First-principles data

formula; symmetry; case; theory; remark; result
hydroxylated m-HfO2(-111) (2.3 terminal OH and 2.3 μ-OH per nm²); -; "band of the O-C stretch of CH3 bonded to O (the lower in wavenumber of 2 such; 2 modes per cell) at the reacting site after the step O-H* + Hf(OMe)4 → O-Hf(OMe)3* + MeOH, 1.3 nm² per periodic cell"; r2SCAN+rVV10; "such values missed their lab check in r2SCAN+rVV10; the product may have lower forms"; "intensity-weighted band centre (harmonic) 1047 1/cm; ν̃_harm with H replaced by ²H 1030 1/cm"
α-quartz SiO2; -; C_Si–C_O complex, charge +2, C1 symmetry, local vibrational mode: the highest of 4; PBEsol at r2SCAN's lattice; its lab check passed, but had no case like this; harmonic frequency 1610 1/cm
(2×1)-reconstructed Si(100) surface with each dimer atom capped by a single H; -; band of the umbrella of CH3 bonded to C (one mode per cell) at the reacting site after the step Si-H* + Si(nPr)(OMe)3 → Si-Si(nPr)(OMe)2* + MeOH, 1.2 nm² per periodic cell; GGA-PBEsol; the product may have lower forms; harmonic vibrational frequency 1333 1/cm
β-Si3N4(0001) surface terminated with 6.0 NH2 and 6.0 NH per nm²; -; "band of the twist of NH2 bonded to two Si (mixed with the Mo-N stretch of N bonded to Mo and Si; the higher in wavenumber of 2 such; one mode per cell) at the reacting site after the step N-MoF5* + N2H4 → N-MoF4(NHNH2)* + HF (earlier: MoF6 binds at N-H and loses F as HF; one surface proton had also moved), 1.5 nm² per periodic cell"; r2SCAN+rVV10; "such values missed their lab check in r2SCAN+rVV10; the product may have lower forms"; harmonic vibrational frequency 1126 1/cm
wurtzite GaN; P63mc; B on Ga's site next to Mg on Ga's site, charge -1, C1 symmetry, local vibrational mode: the 2nd highest of 8; r²SCAN; may lie within the host's longitudinal optical band; "harmonic frequency 763 1/cm; harmonic vibrational frequency with the defect's ¹¹B replaced by ¹⁰B 774 1/cm"
H-covered 4H-SiC(0001) with bilayer steps; -; "band of the bend of CH bonded to three Si (2 modes per cell) at the reacting site before the step H* + H* → H2(g) (at an atom of a step's edge and the lower terrace's nearest (C-H and Si-H); with very narrow terraces), 2.6 nm² cell"; rev-vdW-DF2; -; intensity-weighted band centre (harmonic) 947 1/cm
monoclinic ZrO2; -; C_O–C_O complex, charge 0, at a 4-fold site of O and a 3-fold site of O, C1 symmetry, local vibrational mode: the only one, mainly a stretch of C-C; RPBE at r2SCAN's lattice; its lab check passed, but had no case like this; harmonic frequency 1340 1/cm
a-Al2O3 (7.2 OH/nm²); -; band of the antisymmetric C-H stretch of CH3 bonded to Si (6 modes per cell) at the reacting site after the step O-H* + SiMe3(NMe2) → O-SiMe3* + HNMe2, 1.1 nm² per periodic cell; GGA-PBEsol; "such values missed their lab check in r2SCAN+rVV10; one small patch, and a learned potential made the glass; the product may have lower forms"; intensity-weighted band centre (harmonic) 3032 1/cm
Ge(100)-(2×1) surface made up of H–Ge–Ge–OH dimers with all OH groups on one side of the row; -; band of the bend of OH bonded to Ge (2 modes per cell) at the reacting site after the step O-H* + MoO2Cl2 → O-MoO2Cl* + HCl, 1.3 nm² per periodic cell; GGA-PBEsol; the product may have lower forms; intensity-weighted band centre (harmonic) 882 1/cm
otherwise H-terminated Si0.5Ge0.5(001)-(2×1); -; gain peak (mostly the symmetric Si-H stretch of SiH3 bonded to Si) in the infrared difference spectrum (after less before, reacting groups only, field normal to the surface, 20 cm-1 line width) of the step Si2H6(g) → SiH3* + SiH3* (at the two atoms of one dimer (bare Si and bare Si)), 2.5 nm² per periodic cell; r2SCAN+rVV10; the product may have lower forms; harmonic vibrational frequency 2197 1/cm